First-principles data

## monoclinic Co2Ag2Cu in C2/m, no. 12
PBEsol results
density of states within about 0.2 eV of the Fermi level: 1.121 states/eV per atom
spin polarisation near the Fermi level: -73.56 %
largest spin moment on one atom: 1.697 μB

## orthorhombic Sr2SnO4 in Cmce, no. 64, Cd at the Sn position (Cd_{Sn}), sublattice concentration 1/4
HSE06 results
lattice constant a: 5.735 Å
lattice constant b: 12.58 Å
lattice constant c: 5.844 Å
mean distance from the doped site to its 6 nearest neighbours: 2.150 Å
change in volume per atom: 1.675 %

## tetragonal Ag4Al3 (001) in I4/mmm, no. 139, 13.9 Å thick
PBEsol results
density of states within about 0.2 eV of the Fermi level: 0.471 states/eV per atom

## cubic MgYAu2 in Fm-3m, no. 225, Ni at the Au position (Ni_{Au}), sublattice concentration 1/16
OFR2 results
density of states within about 0.4 eV of the Fermi level: 0.545 states/eV per atom

## tetragonal AuAl (001) in P4/nmm, no. 129, 10.5 Å thick
LDA results
remark: doubtful
density of states within about 0.2 eV of the Fermi level: 0.298 states/eV per atom

## tetragonal SrRuGe3 (100) in I4mm, no. 107, 8.9 Å thick
PBEsol results
calculated band gap: 0.00 eV

## tetragonal Ti4Mo (101) in I4/m, no. 87, 8.7 Å thick
HSE06 results
remark: doubtful: it includes the strain energy of another functional's geometry
surface energy: 2.28 J/m2

## monoclinic Sc2MnFeCGe2 (010) in Cm, no. 8, 7.3 Å thick
r2SCAN results
remark: doubtful
work function: 4.01 eV

## tetragonal NaLiTe (100) in P4/nmm, no. 129, 11.2 Å thick
HSE06 results
ionization energy: 5.13 eV

## tetragonal Pd8Sn in I4/mmm, no. 139
optPBE-vdW results
density of states within about 0.4 eV of the Fermi level: 1.079 states/eV per atom

## Ga3N2P in C2, (100) surface, 10.1 Å film
OFR2 results
remark: doubtful: it includes the strain energy of another functional's geometry
surface energy: 0.98 J/m2

## orthorhombic SrNbO3 (001) in Pnma, no. 62, 11.3 Å thick
TM results
work function: 2.88 eV